{"formula": "Au2InGa2", "sg": "P63/mmc, #194", "xc": "r2SCAN + spin-orbit coupling", "remark": "not checked against measurements", "total Fermi surface area, summed over both spins [Å⁻²]": 23.8, "⟨vF⟩ [×10⁵ m/s]": 10.3, "density of states at the Fermi level [states/(eV atom)]": 0.320}
{"formula": "MgCu2 Laves phase", "xc": "DFT (r2SCAN)", "remark": "not checked against measurements", "total Fermi surface area, summed over both spins [Å⁻²]": 38.2, "⟨vF⟩ [×10⁵ m/s]": 9.77, "density of states at the Fermi level [states/(eV atom)]": 0.373}
{"formula": "L12 NbZn3", "sg": "Pm-3m, #221", "xc": "RPBE", "remark": "not checked against measurements", "total Fermi surface area, summed over both spins [Å⁻²]": 19.9, "⟨vF⟩ [×10⁵ m/s]": 5.95, "density of states at the Fermi level [states/(eV atom)]": 0.364}
{"formula": "NiCuSb2", "sg": "P-3m1, #164", "xc": "hybrid DFT (HSE06)", "remark": "not checked against measurements", "total Fermi surface area, summed over both spins [Å⁻²]": 25.7, "⟨vF⟩ [×10⁵ m/s]": 11.0, "density of states at the Fermi level [states/(eV atom)]": 0.285}
{"formula": "MgNiGe", "sg": "Pnma, #62", "xc": "r2SCAN + spin-orbit coupling", "remark": "not checked against measurements", "total Fermi surface area, summed over both spins [Å⁻²]": 21.7, "⟨vF⟩ [×10⁵ m/s]": 6.06, "density of states at the Fermi level [states/(eV atom)]": 0.386}
{"formula": "alpha-tungsten disilicide", "xc": "r2SCAN + spin-orbit coupling", "remark": "not checked against measurements", "total Fermi surface area, summed over both spins [Å⁻²]": 5.77, "⟨vF⟩ [×10⁵ m/s]": 7.62, "density of states at the Fermi level [states/(eV atom)]": 0.0638}
{"formula": "Pd2B", "sg": "Pnnm", "xc": "TASK", "remark": "not checked against measurements", "total Fermi surface area, summed over both spins [Å⁻²]": 25.8, "⟨vF⟩ [×10⁵ m/s]": 8.92, "density of states at the Fermi level [states/(eV atom)]": 0.250}
{"formula": "D022 NbPd3", "xc": "DFT (r2SCAN)", "remark": "not checked against measurements", "total Fermi surface area, summed over both spins [Å⁻²]": 22.8, "⟨vF⟩ [×10⁵ m/s]": 5.59, "density of states at the Fermi level [states/(eV atom)]": 0.455}